DFT results

When ordered Zn0.6Cd0.4S0.6Se0.4 (Cm) is calculated with r2SCAN, the hole mass (harmonic mean over directions) is 0.332 m_e and the energy of mixing from Cd5S3Se2 and Zn5S3Se2 in the Cm structure is 8.877 meV/atom. When a (0001)-oriented hexagonal Gd2O3 surface (P-3m1) (17.5 Å film) is calculated with r2SCAN, the theoretical band gap is 4.26 eV. In experiments on bulk Gd2O3 (Ia-3), the band gap is 5.3 eV (approximate). We ran PBEsol on Al5P3Sb2 (Cm) and found that its volume is 23.6 Å³ per atom. We ran PBE+D3(BJ) on a neutral niobium-on-tungsten antisite (NbW) in NbWS2Se2 (P-6m2) (24-atom cell) and found that its density of states within about 0.4 eV of the Fermi level is 0.495 states/eV per atom. When a (11-20)-oriented Ga2SbBi surface (R3m) (9.0 Å film) is calculated with PBE, the ionization energy is 4.27 eV. We ran HSE06@PBE on a (0 1 0)-oriented ordered Hf0.5Zr0.5O2 surface (Pc) (10.1 Å film) and found that its theoretical smallest direct gap is 5.327 eV. We ran RPBE on a (111) film of GaNi3 (about 8 Å thick, with Al for the outermost Ga) and found that its magnetic moment is 0.21 μB per atom. When a sheet of MoSeTe (Pnma) (1 layer) is calculated with r2SCAN+D3(BJ), the electron affinity is 3.82 eV.